formula & case & functional & remark & result \\
\hline
Mn at the coincidence interface of Rh(111) with Si-terminated 3C-SiC(111) & one solute atom per 0.75 nm², matched at 4:3 surface cells, rotated by 30°, SiC strained by 0.7% and 0.7% & PBEsol & the same calculation in r2SCAN missed its lab check; an idealized interface, with no sites tried inside the SiC; the conductor would break within itself first & Rice-Wang embrittlement energy per solute atom, signed negative for embrittlers and positive for cohesion enhancers, solute ending up on the Rh fracture surface -0.02 eV \\
CH$_{3}$CHCH* dissociation to CH$_{3}$CHC* + H* on the CoAl(110) surface exposing both Al and Co & - & optB88-vdW//rev-vdW-DF2 & not checked against measurements & ΔE$_{rxn}$ (species adsorbed separately) -0.43 eV \\
alpha-quartz germanium oxide & Al$_{Ge}$, chemical potentials referenced to the elemental phases & r²SCAN with HSE06 band edges & not checked against measurements & formation energy (E$_{F}$ = E$_{g}$/2) -1.98 eV; favoured charge state with the Fermi energy at the middle of the band gap -1 e \\
Si$_{28}$B$_{6}$P$_{4}$O$_{75}$ glass (a borophosphosilicate with Si, B and P in the atomic proportions 14:3:2) & reaction P-O + HF → P-F + H-O of one molecule with one P-O bond, at one 1.57 Å bond picked for a low transition state and for a low product, with the attacked P bonded to 4 O, and the leaving O to 1 P and 1 Si at an angle of 151° to the bond & PBE0-D3(BJ) on r²SCAN+rVV10 geometries & the same calculation in r2SCAN+rVV10 missed its lab check on reaction energies; the glass is a bond-switching model & reaction energy relative to the gas-phase molecule and the pristine glass (negative = exothermic) -0.59 eV \\